Calculated properties

When SrCaMgAsP (Cmc21) is calculated with mBEEF, the formation enthalpy is -1.22 eV atom⁻¹.
We ran SOGGA on LiIrS2 (R-3m) and found that its formation enthalpy is -0.71 eV atom⁻¹.
When orthorhombic IrCoCu₂Al₄ (Cmm2) is calculated with hybrid DFT (HSE06) (remark: doubtful: it includes the strain energy of another functional's geometry), the formation enthalpy is -0.54 eV atom⁻¹.
We ran MS-PBEl on HfV<sub>2</sub>Si<sub>6</sub> (C222, no. 21) and found that its formation enthalpy is -0.38 eV atom⁻¹.
When Os<sub>2</sub>Se<sub>5</sub> (C2/m, no. 12) is calculated with DFT (r2SCAN), the formation enthalpy is 0.13 eV atom⁻¹.
When HfLuB<sub>4</sub> (Pmmm, no. 47) is calculated with DFT (r2SCAN), the formation enthalpy is -0.92 eV atom⁻¹.
When Ta<sub>4</sub>Nb<sub>7</sub>Mo (I4/mmm, no. 139) is calculated with DFT-PBEsol, the formation enthalpy is -0.02 eV atom⁻¹.
When AsNO (P3<sub>2</sub>, no. 145) is calculated with DFT (r2SCAN), the formation enthalpy is -0.20 eV atom⁻¹.
When MgDyAlPb2 (P3m1) is calculated with DFT (r2SCAN), the formation enthalpy is -0.30 eV atom⁻¹.
We ran PET-OMAD-S (machine-learned potential) on ZrNbV<sub>2</sub>Ge<sub>2</sub> (P4mm, no. 99) and found that its formation enthalpy is -0.62 eV atom⁻¹.
We ran AM05 on C<sub>3</sub>Si<sub>2</sub> (I4<sub>1</sub>/amd, no. 141) (remark: doubtful: it includes the strain energy of another functional's geometry) and found that its formation enthalpy is 0.60 eV atom⁻¹.
We ran DFT (r2SCAN) on Pt3GeSi2 (C222) (remark: doubtful) and found that its formation enthalpy is -0.38 eV atom⁻¹.
When GaAlNAs (P-4m2) is calculated with vdW-DF3-opt1, the formation enthalpy is -0.45 eV atom⁻¹.
When RbKCsTiOF<sub>5</sub> (Imm2, no. 44) is calculated with DFT (r2SCAN), the formation enthalpy is -3.20 eV atom⁻¹.
When Ba<sub>2</sub>RhTaO<sub>6</sub> (Fm-3m, no. 225) is calculated with DFT (r2SCAN), the formation enthalpy is -2.77 eV atom⁻¹.
When SrCaAgBi (F-43m, no. 216) is calculated with DFT (r2SCAN), the formation enthalpy is -0.69 eV atom⁻¹.